Calculated properties

Compound	Symmetry	Method	Bulk modulus [GPa]	observed
Ta2N	P-31m	DFT (r2SCAN)	302	Ta2N (phase not stated): bulk modulus 360 GPa
Mn6Si2B	P-62m	DFT (r2SCAN)	136	-